DFT results

| Formula | Functional | Remark | Diffusion barrier of the W_IrV_Ir pair [eV] |
|---|---|---|---|
| bulk diffusion of W in Ir | RPBE | the same calculation in r2SCAN missed its lab check | 3.08 |